formula & space group & system & method & result \\
\hline
Sc$_{2}$AlTl intermetallic & Fm$\bar{3}$m, No. 225 & - & DFT (PBEsol) & frequency of the lowest Γ-point optical mode (negative values denote imaginary frequencies) 141.0 cm^-1 \\
In4Al2AsSb5 & P3m1 & - & DFT (PBEsol) & frequency of the lowest Γ-point optical mode (negative values denote imaginary frequencies) 24.01 cm^-1 \\
TaVIr2 & I-4m2 & - & hybrid DFT (HSE06) & frequency of the lowest Γ-point optical mode (negative values denote imaginary frequencies) 115.4 cm^-1 \\
Ti$_{2}$GaN (titanium gallium nitride) & R$\bar{3}$m, No. 166 & - & DFT (PBEsol) & frequency of the lowest Γ-point optical mode (negative values denote imaginary frequencies) 133.2 cm^-1; phonon resistivity ρ$_{ph}$ perpendicular to c at T = 300 K 21.85 micro-ohm cm; c-axis electron-phonon resistivity at 300 K 21.49 micro-ohm cm; EPC constant λ 0.277; electronic mean free path at T = 300 K 8.486 nm \\
AlCd$_{2}$PN$_{4}$ & Pmn2$_{1}$, No. 31 & - & PET-OMat-S (machine-learned potential) & frequency of the lowest Γ-point optical mode (negative values denote imaginary frequencies) 77.77 cm^-1 \\
BaCu$_{4}$Sb$_{2}$ (barium copper antimonide) & Cmmm, No. 65 & - & hybrid DFT (HSE06) & frequency of the lowest Γ-point optical mode (negative values denote imaginary frequencies) -37.86 cm^-1 \\
GeSbSe$_{3}$ & R$\bar{3}$, No. 148 & +1% [1$\bar{1}$00] uniaxial strain, lateral dimensions fixed & r2SCAN+D3(BJ) & frequency of the lowest Γ-point optical mode (negative values denote imaginary frequencies) 31.30 cm^-1 \\
AgPtCu intermetallic & P4/nmm, No. 129 & - & MACE-MPA-0 (machine-learned potential) & frequency of the lowest Γ-point optical mode (negative values denote imaginary frequencies) 56.66 cm^-1 \\
CaZn$_{4}$ intermetallic & I4/mmm, No. 139 & - & DFT (PBEsol) & frequency of the lowest Γ-point optical mode (negative values denote imaginary frequencies) 80.32 cm^-1 \\
Sn4GePb3 & Pmm2 & - & DFT (r2SCAN) & frequency of the lowest Γ-point optical mode (negative values denote imaginary frequencies) 16.91 cm^-1 \\
ordered Sn$_{0.25}$Si$_{0.75}$ & P$\bar{4}$m2, No. 115 & under 1 GPa pressure & GFN1-xTB (tight binding) & frequency of the lowest Γ-point optical mode (negative values denote imaginary frequencies) 68.83 cm^-1 \\
ordered Cd$_{0.4}$Hg$_{0.4}$Zn$_{0.2}$Se & R3m, No. 160 & under biaxial strain of +1.2% in the (10$\bar{1}$0) plane & PET-OMat-S (machine-learned potential) & frequency of the lowest Γ-point optical mode (negative values denote imaginary frequencies) 20.76 cm^-1 \\